First-principles data

Task: estimate the optB86b-vdW result for an atomically thin sheet of PbSnSe₂Te in R3m (N = 2 layers) (remark: doubtful).
Answer: work function 6.0 eV

Q: What does r2SCAN give for Li₂Si in R-3m?
A: The DOS within ~0.2 eV of E_F is 0.171 states/eV per atom.